{"compound": "ordered Cd₀.₁Zn₀.₉", "space_group": "Amm2", "system": "10 GPa", "method": "r²SCAN", "mean atomic volume [Å^3/atom]": 13.7}
{"compound": "ordered Hf₀.₁₂₅Ti₀.₈₇₅Si", "space_group": "Pm", "method": "GGA-PBEsol", "mean atomic volume [Å^3/atom]": 14.8}